When the reaction Al(C2H5)(Cp)* → Al(Cp)* + C2H5* on Al-terminated RuAl(100) is calculated with r2SCAN+rVV10//rev-vdW-DF2 (remark: this method puts whole depositions too far uphill), the ΔE_rxn (species adsorbed separately) is 0.65 eV.
We ran LDA on r2SCAN+rVV10 geometries on a free-standing HfO2 slab (parent phase: monoclinic P21/c, orientation: (-101), cation layers: 8) (4 H2O adsorbed on each surface per 35 Å² cell) (remark: not checked against measurements; some molecules are loosely bound and turn easily; sensitive to the arrangement of H) and found that its abs(E_vac(top face) − E_vac(bottom face)) is 0.00 eV.
We ran rev-vdW-DF2 on the surface reaction CH3CH(a) → CH2CH(a) + H(a) on the Si termination of TiSi(210) (unit cell axes b < c < a) (remark: this method missed its lab check) and found that its energy barrier for the surface reaction from the adsorbed initial state is 0.63 eV.
We ran HSE06 on r2SCAN geometries on a Zn atom (bonded to 4 O at 1.90 to 2.02 Å) in amorphous indium gallium zinc oxide with an atomic ratio of In:Ga:Zn = 2:2:1 (defect-free, melt-quenched sample 5) (remark: such values missed their lab check; a learned potential made the glass) and found that its ⁶⁷Zn NQCC (C_Q) is -14.4 MHz.
We ran HSE on a vacancy of Zn in InGaZnO4 (P2/m) (with its cations ordered, in its lowest form at each charge) (remark: not checked against measurements) and found that its relaxation volume in charge state -2 with the Fermi level at the valence band maximum is -1.0 Å^3, its relaxation volume (charge state -2, electron reservoir at the CBM) is -8.4 Å^3, its dE_f/dε_∥ ((001) biaxial strain, tension positive, charge state -2, EF = E_VBM) is -146 meV/% and its dE_f/dε (uniaxial stress ∥ [100], tensile ε > 0, q = -2, EF = E_VBM) is -39 meV/%.
When Os2Al3 (I4/mmm) is calculated with RPBE (remark: not checked against measurements), the ρ₀λ product along a (constant mean free path approximation) is 12.2 ×10⁻¹⁶ Ω m², the product of bulk resistivity and electron mean free path for current along c, with constant mean free path is 41.0 ×10⁻¹⁶ Ω m² and the direction-averaged ρ₀λ product (constant mean free path approximation) is 15.9 ×10⁻¹⁶ Ω m².
We ran ωB97M-V//PBE0-D3(BJ) on the gas-phase reaction CoCp(cod) + H2 → CoH(cod) + CpH (cod: 1,5-cyclooctadiene) (remark: not checked against measurements; unsure, as CCSD(T) disagrees; a ground state's spin is unsure) and found that its reaction enthalpy at 298 K is 194.2 kJ/mol, its ΔGr at 298 K and 1 bar is 164 kJ/mol, its ΔGr at 500 K and 1 bar is 144 kJ/mol and its ΔGr at 700 K and 1 bar is 125 kJ/mol.
When the reactant complex of the gas-phase reaction Al(CH3)3 + cyclo[NHSiH2NHSiH2] → Al(cyclo[NSiH2NHSiH2])(CH3)2 + CH4 (singlet; second reactant: a molecular model of a silazane ring of two Si; surface modeled: silicon nitride) is calculated with ωB97X-D3(BJ), the net Hirshfeld charge on the first reactant moiety is -0.29 e.
When the first transition state for Zr–O bond cleavage in Zr(OH)2F-OZr(OH)3 (ZrO2 cluster model) by HCl in water (3 further explicit waters, etchant at 1 mol/L, its parts already together, a path on which the metal first binds the new group; at this point: Zr-Cl forms) is calculated with ωB97M-V/SMD//B3LYP-D4, the Zr(central)–O(leaving) Wiberg index is 0.51, the IAO atomic charge at the Zr centre is 1.85 e, the IAO charge on the leaving O is -0.82 e and the Wiberg bond index (WBI) for the incipient Zr–Cl bond is 0.14.
When the ionizing collision of an electron with a free Sn(SiCl3)Cl3 molecule producing Sn(SiCl3)Cl2 + Cl⁺ + 2e is calculated with PBE0-D3(BJ)//ωB97X-D3(BJ) (remark: not checked against measurements), the thermodynamic threshold (T = 0 K) is 16.54 eV.
We ran scalar-relativistic PBE0 on a free pair of neutral scandium and iodine atoms (lowest state found, classical two-body scattering using the repulsive portion of V(R), COM collision energy) (remark: not checked against measurements) and found that its momentum transfer cross-section σmt at a collision energy of 100 eV is 4.98 Å², its momentum transfer cross-section σmt at a collision energy of 300 eV is 2.96 Å², its momentum transfer cross-section σmt at a collision energy of 1000 eV is 1.48 Å² and its momentum transfer cross-section σmt at a collision energy of 3000 eV is 0.742 Å².
When the C⁻ + O channel of DEA to gaseous CO is calculated with r2SCAN-D4//ωB97X-D3(BJ) (remark: not checked against measurements), the thermodynamic threshold (T = 0 K) is 9.43 eV.